First-principles data

Task: estimate the transition-state theory on r2SCAN+rVV10 result for the reaction O-H* + Ru(EtCp)2 → O-Ru(EtCp)* + EtCpH (Ru(EtCp)2 = bis(ethylcyclopentadienyl)ruthenium) on aminated monoclinic HfO2(001), with 3.8 bridging NH2 and 3.8 bridging OH per nm² (1.06 nm² cell, gas at 10 Pa) (remark: this method missed its lab check on sticking probabilities; a higher saddle may lie on the way; crowded by its periodic images; the slab has a lower form).
Answer: log10 of the net rate per site in s⁻¹, ignoring competing reactions (150 °C) -16.4, log10 of the net rate per site in s⁻¹, ignoring competing reactions (250 °C) -13.4, log10 of the net rate per site in s⁻¹, ignoring competing reactions (350 °C) -11.4 and log10 of the net rate per site in s⁻¹, ignoring competing reactions (450 °C) -9.9

Task: estimate the RPBE//r2SCAN+rVV10 result for the reaction Ru(EtCp)* + H2 → RuH* + EtCpH on TiN(111), with a full layer of O in the places of the next N, and H on one O in three, carrying the product of O-H* + Ru(EtCp)2 → O-Ru(EtCp)* + EtCpH (A = 0.93 nm² per cell) (remark: not checked against measurements; a structure isn't fully relaxed; the precursor's own reaction is doubtful).
Answer: reaction energy (from the separated reactants to the adsorbed products) 0.51 eV, reaction energy (from the separated reactants to the separated products) 1.81 eV and desorption energy of the gaseous product 1.30 eV